DFT results

Al₂GaN₃ (P2), O-on-N substitution (next to 2 Al and 2 Ga), sublattice concentration 1/12
functional: DFT (r2SCAN)
unit-cell parameter a: 4.424 Å
length of lattice vector b: 4.430 Å
c-axis lattice parameter: 6.987 Å
average distance from the dopant site to its 4 nearest neighbors: 1.986 Å
relative change in mean atomic volume: 0.916 %